Computed values

* ordered Ge<sub>0.0625</sub>Si<sub>0.9375</sub> in R3, no. 146, aluminum at the silicon position (Al<sub>Si</sub>) (site 5 of 7), 1 in 30: GFN1-xTB (tight binding) density of states N(E) averaged over approximately E<sub>F</sub> ± 0.4 eV 0.288 states/eV per atom
* ordered Ga<sub>0.75</sub>Al<sub>0.25</sub>N(010) in Cm, no. 8, 7.9 Å film: LDA ionization potential 6.0 eV
* La<sub>4</sub>GeP<sub>2</sub>Se in P2/m, no. 10, neutral lanthanum self-interstitial (La<sub>i</sub>), 32-atom cell: HSE density of states N(E) averaged over approximately E<sub>F</sub> ± 0.4 eV 0.242 states/eV per atom
* Cd6SSe3Te2 in Pm, Bi substituting for Te (site 1 of 2), 1 in 8: r²SCAN substitution energy E<sub>sub</sub> 2.1 eV